Computed values

1. Cu3AsSe4 in I-42m, tetragonal, sulfur-for-selenium substitution (S_Se), 1 in 16: PBEsol DOS within ~0.4 eV of EF 0.398 states/eV per atom